According to DFT (r2SCAN), YbNiGa₂ (Cmcm, No. 63) has a number of electrons in occupied 5d states per Yb atom of 2.0, a mean energy of the filled ytterbium 5d states measured from the Fermi level of -3.50 eV, a number of electrons in occupied 4f states per Yb atom of 13.7, a mean energy of the filled ytterbium 4f states measured from the Fermi level of -0.29 eV, a number of electrons in occupied 3d states per Ni atom of 8.9 and a mean energy of the filled nickel 3d states measured from the Fermi level of -2.00 eV. According to r2SCAN+rVV10, AgPdBr₅ (C2/c, No. 15) has a number of electrons in occupied 4d states per Ag atom of 9.7, a mean energy of the filled silver 4d states measured from the Fermi level of -3.43 eV, a number of electrons in occupied 4d states per Pd atom of 8.7, a mean energy of the filled palladium 4d states measured from the Fermi level of -3.29 eV, a number of electrons in occupied 4p states per Br atom of 5.3 and a mean energy of the filled bromine 4p states measured from the Fermi level of -2.48 eV. According to r2SCAN+U, CeU2O6 (Immm) has a number of electrons in occupied 5d states per Ce atom of 1.3, a mean energy of the filled cerium 5d states measured from the Fermi level of -4.92 eV, a number of electrons in occupied 4f states per Ce atom of 0.9, a mean energy of the filled cerium 4f states measured from the Fermi level of -1.97 eV, a number of electrons in occupied 6d states per U atom of 1.4 and a mean energy of the filled uranium 6d states measured from the Fermi level of -5.16 eV. According to r2SCAN+U, Ba₂CuMgMn₂F₁₄ (P1̄, No. 2) has a number of electrons in occupied 5p states per Ba atom of 6.0, an occupied Ba 5p band centre relative to the VBM of -10.45 eV, a number of electrons in occupied 3d states per Cu atom of 9.1, an occupied Cu 3d band centre relative to the VBM of -3.34 eV, a number of electrons in occupied 3d states per Mn atom of 4.8 and an occupied Mn 3d band centre relative to the VBM of -3.77 eV. At the r2SCAN+U level, In₂PuCl₆ (P2₁/c, No. 14) shows a number of electrons in occupied 5s states per In atom of 1.9, an occupied In 5s band centre relative to the VBM of -1.57 eV, a number of electrons in occupied 5p states per In atom of 0.7, a number of electrons in occupied 6d states per Pu atom of 2.2, a number of electrons in occupied 5f states per Pu atom of 4.8 and an occupied Pu 5f band centre relative to the VBM of -2.29 eV. At the DFT (r2SCAN) level, In6SnBi (P4/mmm) shows a number of electrons in occupied 5s states per In atom of 1.4, a mean energy of the filled indium 5s states measured from the Fermi level of -4.48 eV, a number of electrons in occupied 5p states per In atom of 1.6, a mean energy of the filled indium 5p states measured from the Fermi level of -3.68 eV, a number of electrons in occupied 5s states per Sn atom of 1.6 and a mean energy of the filled tin 5s states measured from the Fermi level of -6.58 eV. At the r2SCAN+U+rVV10 level, CsCrVI₆ (P312, No. 149) shows a number of electrons in occupied 5p states per Cs atom of 6.0, an occupied Cs 5p band centre relative to the VBM of -8.35 eV, a number of electrons in occupied 3d states per Cr atom of 4.7, an occupied Cr 3d band centre relative to the VBM of -2.83 eV, a number of electrons in occupied 3d states per V atom of 3.7 and an occupied V 3d band centre relative to the VBM of -0.80 eV. At the DFT (r2SCAN) level, CsCl-type Mg₀.₅Hg₀.₅ shows a number of electrons in occupied 5d states per Hg atom of 9.9 and a mean energy of the filled mercury 5d states measured from the Fermi level of -8.02 eV.